{"formula": "CoSc₂Ge₂", "sg": "#12", "xc": "r2SCAN", "net magnetization [μB per atom]": 0.00}
{"formula": "HfLi₂P₂", "sg": "#115", "xc": "r2SCAN+rVV10", "net magnetization [μB per atom]": 0.00}
{"formula": "Ni₄YP₂", "sg": "#136", "xc": "PBEsol", "net magnetization [μB per atom]": 0.00}
{"formula": "Ag₄TeSe₂", "sg": "#12", "xc": "r2SCAN", "net magnetization [μB per atom]": 0.00}
{"formula": "MoSc₂Ge₂", "sg": "#127", "xc": "r2SCAN", "net magnetization [μB per atom]": 0.00}
{"formula": "ordered Hg₀.₈Cd₀.₂Se", "sg": "#119", "xc": "r2SCAN+rVV10", "net magnetization [μB per atom]": 0.00}
{"formula": "ZnBaOSe", "sg": "#186", "xc": "r2SCAN", "net magnetization [μB per atom]": 0.00}
{"formula": "ZrLa₃Sb₅", "sg": "#193", "xc": "r2SCAN+rVV10", "net magnetization [μB per atom]": 0.00}
{"formula": "full-Heusler InHfPd₂", "xc": "LDA", "net magnetization [μB per atom]": 0.00}
{"formula": "Os₃Si₇", "sg": "#229", "xc": "r2SCAN", "net magnetization [μB per atom]": 0.00}
{"formula": "Y3BiO7", "sg": "Cmcm", "xc": "r2SCAN", "net magnetization [μB per atom]": 0.00}
{"formula": "monoclinic FeGe", "experiment": "FeGe (B20, P213): saturation moment per atom = 0.5 μB (bulk, field-saturated helimagnet)", "xc": "r2SCAN", "net magnetization [μB per atom]": 1.14}